Calculated properties

CO/NiSi(111) with mixed Ni/Si termination by optB88-vdW//rev-vdW-DF2 (remark: the same calculation in rev-vdW-DF2 missed its lab check on binding energies) → harmonic free energy of adsorption at 10 Pa (200 °C) 0.19 eV, harmonic free energy of adsorption at 10 Pa (300 °C) 0.42 eV, harmonic free energy of adsorption at 10 Pa (400 °C) 0.65 eV